Computed values

* Pca2_1 ZrO2 (100) slab in vacuum (6 cation layers), polar c axis, 1×2 surface cell (51 Å²), unpassivated, 2 Y_Zr + 1 V_O per cell, Y in the surface cation layer: r2SCAN+rVV10 (remark: not checked against measurements; the doped film is only metastable; the k-mesh can miss a band edge) ionisation energy (face near the dopants) 6.66 eV, ionisation energy (far face) 7.58 eV, electron affinity (face near the dopants) 2.65 eV, electron affinity (far face) 3.57 eV, calculated band gap (counting any surface states) 4.01 eV
* the reaction Mo(C6H6)(CO)* → Mo(C6H6)* + CO* on Mo(110) precovered with 8.0 O per nm², 1.12 nm² cell: optB88-vdW//rev-vdW-DF2 (remark: the same calculation in rev-vdW-DF2 missed its lab check on clean surfaces' barriers; the barrier may be too high, as the path starts above the reactants' lowest state; the layer rearranges into a higher form than its reference, and a lower one may exist) reverse activation barrier from the separately adsorbed products 0.59 eV
* hydroxylated monoclinic ZrO2(-111), with 4.5 bridging OH per nm², after replacing 4.5 OH per nm² by F, removal of one surface atom as ZrF4(g), 1.33 nm² cell: RPBE//r2SCAN+rVV10 (remark: not checked against measurements; an upper bound) removal energy (at the easiest site found, with any ligands taken from the surface) 4.30 eV
* non-crystalline In–Ga–Zn oxide with [In]:[Ga]:[Zn] = 1:3:2, O atom (bonded to 2 Ga and 1 Zn; 3.22 Å from the defect) at an O vacancy (charge +2; the missing O was bonded to 1 In and 2 Ga; nearest metals Ga at 2.3 Å, In at 2.3 Å, Ga at 2.8 Å, Ga at 3.2 Å and Ga at 3.2 Å): HSE06 on r2SCAN geometries (remark: such values missed their lab check; a learned potential made the glass; the sign means little, as η is near 1) quadrupole coupling C_Q of ¹⁷O 4.13 MHz
* Ta(NMe2)5 adsorbed on bare bixbyite In2O3(111), 0.56 intact molecules per nm²: r2SCAN+rVV10 (remark: partly dissociated, with a bond stretched by over 18%) deformation energy of the surface 1.51 eV, deformation energy of the adsorbate 4.24 eV, interaction energy of the deformed adsorbate and surface -7.93 eV, nonlocal dispersion term of the adsorption energy -1.19 eV
* aqueous conversion of [Zn(SO4)2(H2O)4]²⁻ (octahedral, singlet, ligand bound by 2 sulfuryl O) to [Zn(SO4)2(H2O)3]²⁻ (square pyramidal, singlet, ligand bound by 2 sulfuryl O), balanced by liquid water; ligand, in any protonation state: sulfate: LC-ωPBE-D3(BJ)/SMD//B3LYP-D4 with no outer waters (remark: not checked against measurements) standard Gibbs energy change at 25 °C -1.6 kJ/mol
* the gas-phase dissociation TeI4 → TeI3 + I: CCSD(T)//ωB97X-D3(BJ) (remark: not checked against measurements) bond dissociation energy at 0 K 1.01 eV
* pyridine adsorbed on amorphous Si3N4 with 4.3 NH2 and 4.3 NH per nm², 0.86 intact molecules per nm²: ωB97M-V//r2SCAN+rVV10 (remark: not checked against measurements; one small patch, and a learned potential made the glass; the surface is metastable, as it has a lower form) adsorption energy (negative if bound) -0.75 eV
* amorphous InGaZnO4, O atom (bonded to 2 In and 1 Ga; 3.16 Å from the defect) at an O vacancy holding two H (charge +2; as one H on metal and a hydroxyl; the missing O was bonded to 1 In, 1 Ga and 1 Zn; nearest metals Zn at 1.9 Å, Ga at 2.0 Å, In at 2.5 Å, Ga at 2.7 Å and Ga at 3.1 Å): HSE06 on r2SCAN geometries (remark: such values missed their lab check; a learned potential made the glass) quadrupole coupling C_Q of ¹⁷O 5.79 MHz
* freestanding Hf0.5Zr0.5O2 membrane with (011) faces and 8 cation layers, derived from the monoclinic P21/c polymorph, alternating Hf/Zr layers, NH substituted for O at 3 site(s) per 38 Å² cell on each side: r2SCAN+rVV10 (remark: not checked against measurements) surface energy (mean of both faces, relative to the crystal and free NH3 and H2O at 0 K) 3.11 J/m2, energy relative to the bulk monoclinic (P21/c) phase and free NH3 and H2O at 0 K 912.5 meV per cation, energy change from the bare film (per O replaced by NH, taking up NH3 and giving off H2O, negative if favorable) 0.956 eV
* a-InGaZnO (In:Ga:Zn = 2:1:2) with one O atom replaced by N, at an O site with original Zn–O bonds of 2.03 and 2.08 Å and In–O bonds of 2.11 and 2.25 Å: r²SCAN (remark: a learned potential made the glass; not checked against measurements, and a related check on crystals missed; one site in one model) reaction energy of filling the O vacancy (negative if favourable) (from ½N2, charge 0 when empty and -1 when filled, Fermi level at the conduction band minimum) 0.78 eV, reaction energy of filling the O vacancy (negative if favourable) (from ½N2, charge +2 when empty and -1 when filled, Fermi level at the conduction band minimum) 1.65 eV
* perovskite BaTiO3 with 2 Ti replaced by Sn in a supercell of 8 formula units, Cm (No. 8), single SQS cell at zero stress, a ≤ b ≤ c in the pseudocubic setting: DFT-LDA (remark: not checked against measurements) lattice constant a 3.972 Å, lattice constant b 3.972 Å, lattice constant c 4.016 Å, volume per formula unit 63.37 Å³, mean bond angle at the anions that join octahedra 174.8 degrees, largest deviation of a cell angle from 90° 0.1 degrees
* clean (0001) facet of Ru, reaction AlCl3 → AlCl2* + Cl* at a full inhibitor layer of aniline (bound by aniline → C6H6N* + ½ H2; 1.9 per nm²), 10 Pa gas pressure, 1.57 nm² cell: transition-state theory on r2SCAN+rVV10 (remark: not checked against measurements; an unconfirmed saddle; with estimated vibrations) log10 of the net rate per site in s⁻¹, ignoring competing reactions (150 °C) 4.3, log10 of the net rate per site in s⁻¹, ignoring competing reactions (250 °C) 4.3, log10 of the net rate per site in s⁻¹, ignoring competing reactions (350 °C) 4.3
* fluorite-type CoSi2, J ∥ [1-10] on (110), single crystal, Fuchs-Sondheimer-type diffuse surfaces with p = 0: r2SCAN + a Boltzmann size-effect model (remark: not checked against measurements; its bulk resistivity comes from a calculation that missed its lab check) square-wire resistivity at 295 K (5 nm wide) 28.4 μΩ cm, square-wire resistivity at 295 K (10 nm wide) 18.2 μΩ cm, square-wire resistivity at 295 K (20 nm wide) 13.2 μΩ cm
* aqueous conversion of [YF3(OH)(H2O)2]⁻ (distorted octahedral, singlet) to [YF3(OH)(H2O)3]⁻ (capped trigonal prismatic, singlet), H₂O(l) used to balance the equation: LC-ωPBE-D3(BJ)/SMD//B3LYP-D4 with no outer waters (remark: not checked against measurements) standard Gibbs energy change at 25 °C 28.0 kJ/mol
* wurtzite Al0.67Sc0.33N alloyed with Y at 8.33% of the cation sites, (0001) film under -3% biaxial strain, one quasirandom Al28Sc16Y4N48 supercell, lowest of the unconstrained polarization-reversal paths found, 48 f.u. reversed: DFT-LDA (remark: not checked against measurements) switching barrier 70.3 meV per formula unit
* gas-phase dissociative ionization e⁻ + NiF(acac) → NiF⁺ + acac + 2 e⁻, acac: acetylacetonato: r2SCAN-D4//ωB97X-D3(BJ) (remark: not checked against measurements) thermochemical threshold energy at 0 K 13.69 eV
* H3PO4-mediated Ge–S bond scission in the GeS2 model cluster GeH2(OH)-SGeH3 in water, 3 more waters included explicitly, 1 mol dm⁻³ etchant, proceeds directly with no adduct: r2SCAN-D4/SMD//B3LYP-D4 (remark: this method missed its lab check) Gibbs energy of the reactant complex relative to the separated reactants (25 °C) 14.1 kJ/mol, Gibbs energy of the transition state relative to the separated reactants (Ge-O forms, Ge-S breaks and 2 H transfers, 25 °C) 68.9 kJ/mol, Gibbs energy of the product complex relative to the separated reactants (25 °C) 32.2 kJ/mol
* P in place of one Ni atom 3.3 Å below the Ni/Si-terminated NiSi(010) surface, axes b < a < c: BEEF-vdW on rescaled rev-vdW-DF2 geometries (remark: the same calculation in rev-vdW-DF2 missed its lab check on pure metals) substitution energy (P taken from gaseous PH3 minus 3/2 H2, Ni returned to ferromagnetic solid Ni) 2.56 eV, segregation energy (from the like site 5.0 Å deep, negative if this site is favored) -0.15 eV
* gaseous Sn(OtBu)2⁺, doublet, cation of: bis(tert-butoxo)tin: ωB97X-D3(BJ) Hirshfeld charge on the Sn atom 0.68 e, least positive Hirshfeld charge on one tert-butoxo ligand -0.05 e, most positive Hirshfeld charge on one tert-butoxo ligand 0.36 e, Hirshfeld spin population on the Sn atom 0.02, lowest Hirshfeld spin population on one tert-butoxo ligand 0.01, highest Hirshfeld spin population on one tert-butoxo ligand 0.97
* one Fe atom on free-standing monolayer 1T-TiS2 with two S vacancies, one in each face and as close as they can be: r2SCAN+rVV10 (remark: this method missed its lab check; includes a lasting relaxation of the sheet; the empty opening is metastable) binding energy (at its deepest site, against the free atom, positive if bound) 4.25 eV, energy relative to the free atom (at the transition state for passing through) -2.70 eV, energy relative to bulk Fe (at its deepest site) 0.63 eV, energy relative to bulk Fe (at the transition state for passing through) 2.18 eV, energy relative to an adatom on the pristine sheet (at its deepest site) 0.01 eV, energy relative to an adatom on the pristine sheet (at the transition state for passing through) 1.56 eV
* 3C-SiC, Fe_Si, defect conc. 1E20/cm³, charge 0: r2SCAN + T-matrix and Boltzmann transport (remark: this method missed its lab check; may not be converged in the phonon mesh) lattice thermal conductivity at 200 K 458 W/(m K), lattice thermal conductivity at 400 K 217 W/(m K), lattice thermal conductivity at 600 K 148 W/(m K)
* gas-phase reaction Sn(NEt2)4 + H2S → Sn(NEt2)3(SH) + HNEt2: r2SCAN-D4//PBE0-D3(BJ) (remark: not checked against measurements) reaction enthalpy at 298 K -70.3 kJ/mol
* 3L-MoS2 with AbA/BaB/AbA stacking order, stacking listed bottom to top, anions in uppercase: rev-vdW-DF2 (remark: not checked against measurements) valence band maximum relative to the vacuum above -5.619 eV, conduction band minimum relative to the vacuum above -4.552 eV